tetragonal tin germanide (SnGe₃) in I4̄2d / PET-OMat-S (machine-learned potential) / relative energy E_rel (reference: P4̄m2 ordering): -14.99 meV atom⁻¹
rhombohedral aluminum indium antimonide (AlInSb₂) in R3m / DFT (LDA) / relative energy E_rel (reference: P4̄m2 ordering): 6.076 meV atom⁻¹
cubic Al₂PSb in F4̄3m / RPBE (remark: doubtful: it includes the strain energy of another functional's geometry) / relative energy E_rel (reference: P4̄m2 ordering): 13.93 meV atom⁻¹
MgZnO2 in Ima2 / rigid-ion Morse (force field) / relative energy E_rel (reference: P4̄m2 ordering): 0.396 meV atom⁻¹
orthorhombic lithium aluminum iodide (LiAlI₄) in Pban / DFT (LDA) (remark: doubtful: it includes the strain energy of another functional's geometry) / relative energy E_rel (reference: P4̄m2 ordering): -220.5 meV atom⁻¹
orthorhombic cadmium zinc sulfide (CdZnS₂) in Ima2 / DFT (PBE) / relative energy E_rel (reference: P4̄m2 ordering): 7.716 meV atom⁻¹
HfZrO4 in I41md / HSEsol (remark: doubtful: it includes the strain energy of another functional's geometry) / relative energy E_rel (reference: P4̄m2 ordering): -0.548 meV atom⁻¹
cubic indium gallium antimonide (InGaSb₂) in F4̄3m / DFT (PBEsol) (remark: doubtful: it includes the strain energy of another functional's geometry) / relative energy E_rel (reference: P4̄m2 ordering): 5.559 meV atom⁻¹
cubic mercury cadmium telluride (HgCdTe₂) in F4̄3m / Stillinger-Weber (force field) / relative energy E_rel (reference: P4̄m2 ordering): 0.013 meV atom⁻¹
ZrHf3O8 in C2/m / MACE-MPA-0 (machine-learned potential) / relative energy E_rel (reference: P4̄m2 ordering): 0.572 meV atom⁻¹
cubic indium aluminum phosphide (InAlP₂) in F4̄3m / PET-OMat-S (machine-learned potential) / relative energy E_rel (reference: P4̄m2 ordering): 15.60 meV atom⁻¹
GaAlSb2 in Ima2 / optB88-vdW (remark: doubtful: it includes the strain energy of another functional's geometry) / relative energy E_rel (reference: P4̄m2 ordering): -0.670 meV atom⁻¹
orthorhombic manganese ruthenium indium carbide (Mn₃Ru₃In₂C₂) in Pmmm / DFT (PBE) (remark: not the ground state; doubtful: it includes the strain energy of another functional's geometry) / relative energy E_rel (reference: P4̄m2 ordering): -24.55 meV atom⁻¹
cubic gallium aluminum nitride (GaAlN₂) in F4̄3m / DFT (r2SCAN) (remark: doubtful: it includes the strain energy of another functional's geometry) / relative energy E_rel (reference: P4̄m2 ordering): 5.896 meV atom⁻¹
SnSi3Ge4 in I212121 / MACE-MPA-0 (machine-learned potential) / relative energy E_rel (reference: P4̄m2 ordering): 0.962 meV atom⁻¹
tetragonal PbSiGe₂ in P4̄m2, P222 order / PET-OMAD-S (machine-learned potential) / relative energy E_rel (reference: P4̄m2 ordering): -0.254 meV atom⁻¹